Simulation summary

With DFT (r2SCAN), we obtain for a defect pair of an Au substitutional and a S substitutional (AuSi–SSi) in silicon (net magnetization 2 μB (q = +1), 1 μB (q = 0)) (remark: the spin is unsure; the carrier changes its orbital on the way; such barriers missed their lab check, and real ones can be far lower) a non-radiative electron-capture barrier by Marcus theory, starting from charge state +1 of 0.20 eV and a hole capture barrier from Marcus theory (initial charge state 0) of 0.09 eV.

Calculations on the etch step (*CH2)SiF2(CH3) + HF(g) + H2O(g) → *CH3 + H2O(g) + SiF3(CH3)(g) (HF breaking the last Si-C back bond, with H2O as the proton's relay) on hydroxylated α-cristobalite SiO2(101) with 4.9 single silanols per nm² (1.63 nm² supercell) with ωB97M-V//r2SCAN+rVV10 (remark: r2SCAN+rVV10 missed its lab check on barriers) yield a reaction barrier with respect to the adsorbed reactant of 2.04 eV, a transition state energy with respect to the separated reactants of 0.87 eV and a reverse activation energy from the adsorbed products of 3.00 eV.

With BEEF-vdW on rev-vdW-DF2 geometries, we obtain for an ordered monolayer of the phosphonic acid C12H27O3P (R-PO(OH)2 → RPO3H* + ½ H2, R = dodecyl) on unmodified aluminum (111) (surface density 3.63 molecules per nm², 1 in each cell) (remark: this kind of calculation missed its lab check; such changes were mostly too negative; a thicker slab binds a little more weakly) a work function shift relative to the uncoated surface of -1.63 eV.

With TASK, we obtain for oxygen vacancy near the a-La2O3/a-SiO2 interface (at a depth of 4.9 Å in amorphous La2O3 from interface 1, 4-fold coordinated by La) (remark: one site in one model; shallow levels aren't counted; includes a wider rearrangement of the stack; the carrier is trapped on other atoms nearby; a lower structure may be missing) an energetically favored charge state with the Fermi level at the top of the valence band of amorphous La2O3 of 2 e and a defect charge state with the Fermi level at the conduction band edge of amorphous La2O3 of -2 e.

With HSE06-D3(BJ)//r2SCAN+rVV10, we obtain for the reaction Hf* + 4 F* + 2 pyridine(g) → Hf vacancy + HfF4(py)2(g) (py = pyridine) at a top Hf atom (originally bonded to 6 F; already out on the surface, 6.3 Å from its lattice site) on fluorinated m-HfO2(-111), F areal density 18.3 × 10¹⁴ cm⁻² (rebuilt surface geometry, in-plane cell area 1.31 nm²) (remark: not checked against measurements; the surface has many rebuilt forms, and lower ones may exist; the surface is metastable, as it has a lower form) an energy change of the overall reaction per etched atom of 0.34 eV.

Calculations on the reaction Ni(dmap)2* → Ni(dmap)* + dmap* on Ni/Si-terminated NiSi(111) precovered with 13.0 Si per nm² (1.54 nm² cell, dmap: 1-dimethylamino-2-propoxide) with harmonic transition-state theory on optB88-vdW//rev-vdW-DF2 (remark: the same calculation in rev-vdW-DF2 missed its lab check on clean surfaces' barriers; the search may have missed a lower arrangement of the layer) yield a log10(kf/s⁻¹) at 200 °C of 12.2, a log10(kf/s⁻¹) at 300 °C of 12.3, a log10(kf/s⁻¹) at 400 °C of 12.3 and a log10 of the reactive sticking coefficient at 300 °C of 0.0.

Calculations on an O atom (bonded to 3 Ga and 1 Zn; to 2 Ga and 1 Zn without the defect; 2.89 Å from the defect) at interstitial H (charge -1; as a hydroxyl; nearest metals Zn at 2.2 Å, Ga at 2.6 Å, Ga at 2.7 Å, Ga at 2.8 Å and Ga at 2.9 Å) in amorphous ternary oxide containing gallium and zinc in a mole ratio of 5 to 1 with DFT (r2SCAN) (remark: not checked against measurements; a learned potential made the glass; metals trap two of the electrons; includes a lasting rearrangement of the glass; without the cell's charged background, about 0.2 eV higher per unit of positive charge; with the core hole its sign may differ) yield an initial-state contribution to the O 1s binding energy shift from the average over O atoms in the defect-free film of 0.67 eV and an initial-state ΔBE(O 1s) vs. the same atom without the defect of 0.50 eV.

Calculations on a defect pair of a Zn substitutional on In and a Zn substitutional on In (ZnIn–ZnIn) in bixbyite indium oxide (space group Ia-3, #206) (charge -1, spin 1/2, on the In site with 6 O at a mean 2.18 Å and the In site with 6 O at a mean 2.19 Å, about C1 symmetry, nucleus: In with 6 O at 2.13 to 2.25 Å, 2.25 Å from the atom with the most spin) with hybrid DFT (HSE06) (remark: this charge is never the stable one; the isotropic part lacks core polarization) yield a Fermi contact hyperfine parameter a of ¹¹⁵In of -91.4 MHz and a ¹¹⁵In anisotropic HF coupling A_aniso (A∥ = A_iso + 2A_aniso) of -0.90 MHz.

Calculations on polar Pca2₁ ZrO2 containing Nd on 6.25% of cation sites together with compensating O-site vacancies on 1.56% of O sites (film orientation (001), biaxial strain -2%, one Zr30Nd2O63 SQS, switching path: uniform, via tetragonal) with r2SCAN+rVV10 (remark: 4f levels left out) yield a volume per cation site (TS) of 33.55 Å3 and a computed band-gap energy (at the transition state) of 3.88 eV.

With DFT (r2SCAN), we obtain for the He interstitial (He_i) in nickel disilicide (space group Fm-3m, #225) (helium pressure of 1 bar, provided no compound is formed) (remark: not checked against measurements) a log10 of the equilibrium concentration of dissolved He in atoms per host atom at 100 °C of -31.6, a log10 of the equilibrium concentration of dissolved He in atoms per host atom at 400 °C of -20.6 and a log10 of the equilibrium concentration of dissolved He in atoms per host atom at 800 °C of -15.5.

Calculations on gaseous Hf(NMe2)3(OAc) (name: (acetato)tris(dimethylamido)hafnium) with ωB97M-V//ωB97X-D3(BJ) yield a change in cation energy upon geometry optimization from the neutral structure of -0.78 eV.

Calculations on interstitial Ar in MoN (space group Pnma) (most stable site, Ar takes a site of N and pushes that atom out, Ar next to 6 Mo and 9 N, host N displaced off the lattice sites, Ar taken from Ar gas) with DFT (r2SCAN) (remark: not checked against measurements; the defect's cell may have distorted, which slightly raises its energy; the small cell strains the interstitial, raising its energy) yield a solution energy E_sol excluding zero-point energy of 12.70 eV and an E_sol (with ZPE) of 12.75 eV.